Simulation summary

| Compound | Space group | Case | Method | Remark | Result | measured |
|---|---|---|---|---|---|---|
| MgZn$_{6}$O$_{7}$ | No. 12 | +2.4% uniaxial deformation along [010] | MACE-MPA-0+D3(BJ) (machine-learned potential) | - | energy relative to the unstrained cell 3.549 meV/atom; uniaxial stress, positive in tension 4.684 GPa | - |
| Ga$_{2}$GeSiO$_{7}$ | No. 8 | - | r2SCAN+D3(BJ)-ATM | doubtful | hole mass (harmonic mean over directions) 2.087 m_e | - |
| Mn2 O4 Y1 | R-3m, rhombohedral | - | PBE+U | - | density of states within about 0.4 eV of the Fermi level 0.233 states/eV per atom; spin polarisation near the Fermi level 100 %; largest spin moment on one atom 4.584 μB | - |
| BaCd2P2 | P-3m1 | - | MACE-MPA-0 (machine-learned potential) | - | volume 26.2 Å³/atom | - |
| Hf$_{2}$TiSiO$_{8}$ | No. 119 | under biaxial strain of +2% in the (001) plane, other dimensions fixed | LDA | - | mean distance to the nearest neighbour 1.790 Å; shortest distance from Ti to its first shell of neighbours 1.789 Å; longest distance from Ti to its first shell of neighbours 1.789 Å | - |
| Mn2PAs | Pmc21 | - | SevenNet-0 (machine-learned potential) | - | volume 13.0 Å³/atom | - |
| Zn2SeTe | P2 | +2.4% biaxial strain in the (100) plane | PBEsol | - | longest distance from Te to its first shell of neighbours 2.698 Å; strain normal to the (100) plane -2.040 % | - |
| BaCaW$_{2}$O$_{8}$ | No. 82 | under biaxial strain of -1% in the (001) plane | HSE06@PBE | - | theoretical smallest direct gap 6.141 eV | - |
| CoCu3Al3 | Imm2 | +0.75% biaxial strain in the (100) plane | PBE | - | density of states within about 0.2 eV of the Fermi level 0.386 states/eV per atom | - |
| ε-TaN | No. 189 | under biaxial strain of +1.5% in the (0001) plane | PBEsol | - | density of states within about 0.2 eV of the Fermi level 0.100 states/eV per atom; energy relative to the unstrained cell 10.39 meV/atom; mean in-plane stress, positive in tension 10.09 GPa | - |
| ordered Ba$_{0.5}$Ca$_{0.5}$Si$_{2}$ | No. 164 | - | r2SCAN+rVV10 | - | density of states within about 0.2 eV of the Fermi level 0.224 states/eV per atom | - |
| Ni$_{4}$TiSiO$_{8}$ | No. 216 | - | RPBE | - | net magnetic moment 0.57 μB/atom | - |
| Ga$_{2}$AsBi | No. 160 | - | PBE+D3 | doubtful: it includes the strain energy of another functional's geometry | energy relative to the P3m1 structure -16.65 meV/atom | - |
| NbW$_{2}$Mo$_{3}$S$_{6}$Se$_{6}$ | No. 189 | +3% uniaxial deformation along [0001] | rev-vdW-DF2 | doubtful | density of states within about 0.4 eV of the Fermi level 0.207 states/eV per atom | - |
| ordered Cs$_{0.5}$Na$_{0.5}$Cl | No. 63 | - | LDA | doubtful: it includes the strain energy of another functional's geometry | formation energy -2.07 eV/atom | - |
| Nb$_{2}$V$_{2}$CN$_{3}$ | No. 44 | +3% uniaxial deformation along [001] | r2SCAN | - | density of states within about 0.2 eV of the Fermi level 0.498 states/eV per atom; energy relative to the unstrained cell 12.37 meV/atom; uniaxial stress, positive in tension 13.39 GPa | - |
| novgorodovaite (CaCH$_{2}$O$_{3}$Cl) | - | - | BLYP | - | theoretical band gap 3.54 eV | - |
| WNbSi$_{2}$ | No. 166 | - | PBEsol | - | density of states within about 0.2 eV of the Fermi level 0.741 states/eV per atom; mean Fermi velocity 4.795 10⁵ m/s | - |
| ordered Ga$_{0.5}$Al$_{0.5}$P | No. 156 | keeping the GaAlAs$_{2}$ lattice | PBEsol | - | elastic constant C33 126.2 GPa; elastic constant C44 37.72 GPa; Poisson's ratio (Hill average) 0.156; longitudinal speed of sound in a polycrystal 6.121 km/s; transverse speed of sound in a polycrystal 3.908 km/s; elastic Debye temperature 451.1 K | - |
| SrH4As2O8 | P-1 | on the lattice of CaH4As2O8 | PBE | - | mean distance to the nearest neighbour 1.364 Å; mean distance from the Sr site to its 8 nearest neighbours 2.604 Å | - |
| ordered Sn$_{0.25}$Ge$_{0.625}$Si$_{0.125}$ | No. 6 | +3% uniaxial deformation along [100] | PBE+D3(BJ) | - | volume 26.1 Å³/atom | - |
| Mg2TiO4 | Fd-3m | on the lattice of Mg2SiO4 | PBE | - | lowest optical phonon at the zone centre (negative if imaginary) 203.5 cm⁻¹; mean electronic relative permittivity 3.731; long-wavelength refractive index (mean over directions) 1.932; birefringence (extraordinary less ordinary index) 0.000 | unstrained Mg2TiO4 (cubic, Fd-3m): refractive index 1.959 (at 589 nm) |
| L21 Ni$_{2}$MnIn | - | under biaxial strain of -2.4% in the (001) plane | PBEsol | - | net magnetic moment 1.07 μB/atom | unstrained Ni2MnIn (L21, Fm-3m): saturation moment per atom 1.11 μB (spontaneous magnetisation at 4.2 or 5 K) |
| Zr$_{2}$Ge$_{2}$TeO | No. 99 | - | TPSS | doubtful: the average over energy may be far from the value at the Fermi level itself, and can even change the other way | density of states within about 0.2 eV of the Fermi level 0.167 states/eV per atom | - |